Calculated properties

GGA-PBEsol run on CsBC (space group P-6m2) finished: density = 5.909 g/cm^3, avg. NN distance rNN = 2.183 angstrom, a-axis lattice constant = 3.040 angstrom, c-axis length = 5.468 angstrom, mean distance between the cesium site and the 18 closest atoms = 3.179 angstrom
r²SCAN run on intermetallic Ta5Co (space group C2/m, No. 12) finished: average volume per atom = 16.7 Å³ per atom
GGA-PBEsol run on intermetallic BaNi2Cd (space group R-3m, No. 166), same cell size and shape as BaRh2Cd (remark: without LO-TO splitting) finished: highest Γ-point phonon frequency = 173 cm-1
HSE run on intermetallic Au3Ag (space group Pmm2, No. 25) finished: average volume per atom = 17.6 Å³ per atom
GGA-PBEsol run on Ga2Zn (space group C2/m) finished: density of states within about 0.2 eV of the Fermi energy = 0.352 states/eV per atom, direction-averaged ωp = 11.34 eV, ρ0λ averaged over transport directions = 6.011 10⁻¹⁶ Ω m²
r2SCAN0 run on scandium palladium arsenide ScPdAs (space group F-43m, No. 216) finished: calculated Eg = 1.44 eV
r²SCAN run on potassium rubidium bismuth fluoride K2RbBiF6 (space group R3, No. 146), under biaxial strain of +3% in the (11-20) plane finished: c-axis length = 16.68 angstrom, density = 3.807 g/cm^3, avg. NN distance rNN = 2.388 angstrom, shortest bond length from K to its first coordination sphere = 2.617 angstrom, largest K–ligand distance in the first coordination shell = 2.756 angstrom, perpendicular strain ε⊥ along the (11-20) normal = -3.091 %
r²SCAN run on MgHg2PbTe2S2 (space group C2, No. 5) finished: average volume per atom = 31.4 Å³ per atom
r²SCAN run on PtAgCu2 (space group P4mm) finished: E_f = -0.03 eV atom⁻¹
PET-OMAD-S (machine-learned potential) run on B2Al2NP3 (space group C2) finished: Debye characteristic temperature from elastic data = 752.0 K
PET-OMat-S (machine-learned potential) run on LiAg2SbS4 (space group I-4) (remark: without LO-TO splitting) finished: highest Γ-point phonon frequency = 340 cm-1
HSE run on Y2La2O4TeSe (space group Amm2, No. 38), under biaxial strain of -1% in the (001) plane finished: calculated smallest direct gap = 3.046 eV
HSE run on AgCu2Al (space group Ama2), on the lattice of AgCu2Sn finished: density of states within about 0.2 eV of the Fermi energy = 0.297 states/eV per atom
PBEsol+D3 run on Zn3BeTe3S (space group Cm, No. 8) finished: reciprocal of the direction-averaged inverse hole effective mass = 0.253 m_0
SCAN run on strontium gold nitride Sr2AuN (space group R-3m, No. 166) (remark: doubtful: it includes the strain energy of another functional's geometry) finished: E_f = -0.80 eV atom⁻¹
r²SCAN run on ordered Cd0.25Zn0.75O (space group P-4m2, No. 115) finished: reciprocal of the direction-averaged inverse hole effective mass = 0.377 m_0